HSE12 predicts that a (100) thin film of CaPdBi (about 11 Å thick (on the ordered crystal's own axes)) has a calculated band gap Eg of 0.00 eV.
r²SCAN+rVV10 gives Bi substituting for Te in NbMoSe3Te (space group P-3m1) (1 in 6) an a of 3.404 Å, a unit-cell parameter c of 26.89 Å, an average distance from the dopant site to its 3 nearest neighbors of 3.084 Å and a relative change in mean atomic volume of -0.932 %.
SCAN+rVV10 predicts that a Ca atom occupying a Sr lattice site (Ca(Sr)) (14-fold site) in orthorhombic Sr3Pd (space group Cmcm, No. 63) (1 in 18) has a N(E) within ~0.4 eV of EF of 0.683 states/eV per atom.
r2SCAN gives monoclinic Ag3PdZn2Si4 (space group C2, No. 5) an average volume per atom of 17.3 Å³ per atom.